DFT results

LDA run on TiP-type ZrAs finished: mean density of states in a window of roughly ±0.2 eV centred on EF = 0.296 states/eV per atom
MACE-MPA-0 (machine-learned potential) run on tetragonal CaCo2Si2 (I4/mmm), +3% [110] uniaxial strain finished: strain energy per atom = 6.377 meV per atom, uniaxial tensile stress (negative in compression) = 4.326 GPa
HSE06 run on orthorhombic Cd2MgS2Te (Imm2) finished: minimum optical phonon frequency ω_min at the Γ point (imaginary modes negative) = 54.15 1/cm
PBEsol run on tetragonal CaLa2GeN (P4/mmm), at the lattice parameters of CaLa2SnN finished: minimum optical phonon frequency ω_min at the Γ point (imaginary modes negative) = 65.72 1/cm
HSE06 run on tetragonal ZrMoN (P4/nmm) (remark: doubtful: it includes the strain energy of another functional's geometry) finished: formation energy from the elements = -1.22 eV atom⁻¹
PBEsol run on orthorhombic Sn2GeSi (Pmm2) finished: aggregate shear-wave velocity VS = 2.482 km/s, elastic Debye temperature θD = 271.7 K
rVV10 run on orthorhombic CaLaIn4 (Imm2), -2% [100] uniaxial strain finished: calculated bandgap = 0.00 eV
LDA run on orthorhombic Pb2STe (Pmn21) finished: volume = 29.6 Å³/atom
PET-OMAD-S (machine-learned potential) run on rhombohedral MgSnTe2 (R-3m) finished: elastic stiffness c44 = 33.34 GPa, Voigt-Reuss-Hill Poisson ratio ν_VRH = 0.273, polycrystalline P-wave velocity = 3.631 km/s, aggregate shear-wave velocity VS = 2.028 km/s, elastic Debye temperature θD = 220.3 K
r2SCAN run on tetragonal NbPt2Al (P4/mmm) finished: ρλ perpendicular to the c-axis = 8.099 10⁻¹⁶ Ω m², ρ0 × λ (∥ c) = 13.99 10⁻¹⁶ Ω m²
MACE-MPA-0 (machine-learned potential) run on cubic Ca2HgGe (Fm-3m) finished: formation energy from the elements = -0.60 eV atom⁻¹
PET-OMAD-S+D3(BJ) (machine-learned potential) run on tetragonal Sc2InAlN4 (P4mm) finished: formation energy from the elements = -1.36 eV atom⁻¹
r2SCAN+SOC run on orthorhombic RbCaAuS2 (Cmme) finished: volume = 29.7 Å³/atom
r2SCAN run on trigonal Cd3SSe2 (P31m) finished: minimum optical phonon frequency ω_min at the Γ point (imaginary modes negative) = 36.37 1/cm, average lattice thermal conductivity at 300 K = 7.032 W/m·K, κ_lat ⊥ c at 300 K = 7.023 W/m·K, c-axis lattice thermal conductivity at 300 K = 7.049 W/m·K, isotopically pure lattice thermal conductivity κ_pure at 300 K, averaged over x, y and z = 7.188 W/m·K
r2SCAN+rVV10 run on orthorhombic TiV2Co6Sn3 (Immm) finished: calculated bandgap = 0.00 eV
PBEsol run on hexagonal KRhO2 (P63/mmc) finished: static εr = 9.9